We ran DFT (PBE) on HfZr5N6 [C2/m] (+1.5% uniaxial strain along [001]) and found that its lattice constant a is 5.587 Å, its lattice constant b is 9.687 Å, its lattice constant c is 5.689 Å, its density is 8.229 g/cm³, its mean distance to the nearest neighbour is 2.278 Å and its shortest distance from N to its first shell of neighbours is 2.264 Å.
When CrVO2S2 [No. 65] is calculated with DFT (PBE), the lattice constant a is 6.361 Å, the lattice constant b is 8.341 Å, the lattice constant c is 2.985 Å, the density is 4.175 g/cm³ and the mean distance to the nearest neighbour is 2.060 Å.
We ran r2SCAN meta-GGA on ordered Zr0.5Ti0.5Si2 [No. 22] (-1.6% biaxial strain in the (010) plane) and found that its lattice constant a is 4.871 Å, its lattice constant b is 8.524 Å, its lattice constant c is 8.633 Å, its density is 4.659 g/cm³, its mean distance to the nearest neighbour is 2.560 Å and its shortest distance from Si to its first shell of neighbours is 2.539 Å.
When NiZnInSb [No. 156] is calculated with DFT (PBE), the lattice constant a is 4.242 Å, the lattice constant c is 5.082 Å, the density is 7.560 g/cm³ and the mean distance to the nearest neighbour is 2.601 Å.
We ran DFT (PBEsol) on La2PtAuAl6 [No. 8] (at 1 GPa) and found that its lattice constant a is 11.58 Å, its lattice constant b is 4.324 Å, its lattice constant c is 8.659 Å, its density is 6.866 g/cm³, its mean distance to the nearest neighbour is 2.620 Å and its shortest distance from Au to its first shell of neighbours is 2.484 Å.
In the lab, GaAs (F-43m) shows a = 5.65 Å (zincblende, 298 K) and a density of 5.316 g/cm³ (zincblende, 300 K). When zinc blende GaAs is calculated with DFT (PBE), the lattice constant a is 5.747 Å, the density is 5.062 g/cm³, the mean distance to the nearest neighbour is 2.489 Å, the shortest distance from As to its first shell of neighbours is 2.489 Å and the longest distance from As to its first shell of neighbours is 2.489 Å.
When Ag2AsO3F [No. 15] is calculated with DFT (PBEsol), the lattice constant a is 9.767 Å, the lattice constant b is 5.354 Å, the lattice constant c is 15.06 Å, the density is 6.063 g/cm³, the mean distance to the nearest neighbour is 1.884 Å and the β of the conventional cell is 95.64 °.
We ran DFT (PBE) on BiSbO4 [No. 88] and found that its lattice constant a is 5.391 Å, its lattice constant c is 11.62 Å, its density is 7.763 g/cm³, its mean distance to the nearest neighbour is 2.014 Å, its shortest distance from Bi to its first shell of neighbours is 2.431 Å and its longest distance from Bi to its first shell of neighbours is 2.519 Å.